First-principles data

r2SCAN gives a neutral Zn vacancy (site 1 of 3) in CaZn3F8 (Cm) (36-atom cell) a largest spin moment on one atom of 0.140 μB.
optB88-vdW predicts that Se substituting for I (next to 2 Ga, 3 K and 1 Na) in K2NaGaI4 (P2/m) (6.25% Se) (remark: doubtful: the cell's symmetry or starting geometry may have kept it from a lower structure) has a largest spin moment on one atom of 0.246 μB.